Simulation summary

gaseous Si2, name: disilicon by G0W0@ωB97X-D3(BJ)//ωB97X-D3(BJ) (remark: not checked against measurements) -> binding energy of occupied level 7 counted down from the HOMO, degenerate levels counted once 17.2 eV
gaseous Ge(CH2tBu)Cl3, name: trichloro(neopentyl)germane by G0W0@ωB97X-D3(BJ)//ωB97X-D3(BJ) -> binding energy of occupied level 7 counted down from the HOMO, degenerate levels counted once 13.3 eV, binding energy of occupied level 8 counted down from the HOMO, degenerate levels counted once 13.6 eV, binding energy of occupied level 9 counted down from the HOMO, degenerate levels counted once 14.0 eV, binding energy of occupied level 10 counted down from the HOMO, degenerate levels counted once 14.4 eV, binding energy of occupied level 11 counted down from the HOMO, degenerate levels counted once 14.9 eV, binding energy of occupied level 12 counted down from the HOMO, degenerate levels counted once 15.5 eV
gaseous RuOCl, name: chlorooxoruthenium by G0W0@ωB97X-D3(BJ)//ωB97X-D3(BJ) (remark: not checked against measurements; a ground state's spin is unsure) -> binding energy of occupied level 7 counted down from the HOMO, degenerate levels counted once 11.9 eV, binding energy of occupied level 8 counted down from the HOMO, degenerate levels counted once 12.2 eV, binding energy of occupied level 9 counted down from the HOMO, degenerate levels counted once 12.6 eV, binding energy of occupied level 10 counted down from the HOMO, degenerate levels counted once 13.0 eV, binding energy of occupied level 11 counted down from the HOMO, degenerate levels counted once 13.2 eV, binding energy of occupied level 12 counted down from the HOMO, degenerate levels counted once 13.7 eV
gaseous PH(tBu), name: (tert-butyl)hydridophosphorus by G0W0@ωB97X-D3(BJ)//ωB97X-D3(BJ) (remark: not checked against measurements) -> binding energy of occupied level 7 counted down from the HOMO, degenerate levels counted once 14.0 eV, binding energy of occupied level 8 counted down from the HOMO, degenerate levels counted once 15.3 eV, binding energy of occupied level 9 counted down from the HOMO, degenerate levels counted once 15.5 eV, binding energy of occupied level 10 counted down from the HOMO, degenerate levels counted once 17.6 eV, binding energy of occupied level 11 counted down from the HOMO, degenerate levels counted once 19.8 eV, binding energy of occupied level 12 counted down from the HOMO, degenerate levels counted once 20.3 eV